Formula	Symmetry	Theory	Calculated band gap [eV]
W3MoTe8	Pmm2	rev-vdW-DF2	0.78